TiSSe in R3m by optB88-vdW → average Fermi velocity 1.921 10⁵ m/s
Hf5N5O2 in C2/m by DFT-r2SCAN → calculated energy gap 0.0 eV
GaInN2 in P3m1, +2% biaxial strain parallel to (10-10) by DFT-PBEsol → unit-cell parameter c 5.610 angstrom, density 6.428 g/cc, ⟨dNN⟩ 2.007 angstrom, shortest N–neighbor distance in the first coordination shell 1.944 angstrom, largest N–ligand distance in the first coordination shell 2.200 angstrom, strain component in the direction normal to (10-10) -1.519 %
Al4P2AsSb in P-42m, uniaxial strain ε = -1.2% along [110] by MACE-MPA-0 (machine-learned potential) → energy relative to the unstrained structure 1.088 meV/atom, uniaxial stress (tension positive) -1.249 GPa